Simulation summary

1. Si(100)-(2×1):H with one H bonded to each Si of every dimer, band of the Hf-N stretch of N bonded to two C and Hf (mixed with the rock of CH3 bonded to N; 2 modes per cell) at the reacting site after the step Si-H* + HfCp(NMe2)3 → Si-Hf(C5H5)(NMe2)2* + HNMe2, 1.2 nm² cell: r2SCAN+rVV10 (remark: the product may have lower forms) harmonic freq. (intensity-weighted avg.) 541 1/cm, harmonic frequency ω of the deuterated analog (D for H) 479 1/cm